Simulation summary

single gas-phase pair of neutral Tc and Re atoms, lowest-energy spin-unrestricted solution found; scalar-relativistic r2SCAN; Nα − Nβ at R = 0.35 Å: 2; Nα − Nβ at R = 0.45 Å: 4; Nα − Nβ at R = 0.5 Å: 4; Nα − Nβ at R = 0.6 Å: 4; Nα − Nβ at R = 0.7 Å: 4; Nα − Nβ at R = 1 Å: 2
single gas-phase pair of neutral Ta and Pb atoms, lowest-energy spin-unrestricted solution found; scalar-relativistic r2SCAN (remark: spin-contaminated, so the true ground state's may differ); Nα − Nβ at R = 1.8 Å: 1; Nα − Nβ at R = 2 Å: 1; Nα − Nβ at R = 2.2 Å: 1